DFT results

compound & space group & theory & minimum direct energy gap less the fundamental gap with the dielectric-dependent hybrid DD-r²SCANH [eV] \\
\hline
ZnIn$_2$SnO$_6$ (zinc indium tin oxide) & Ibca, #73 & DD-r²SCANH with spin-orbit coupling & 0.00 \\
BaHgSe$_2$ (barium mercury selenide) & Pmc2$_1$, #26 & DD-r²SCANH with spin-orbit coupling & 0.06 \\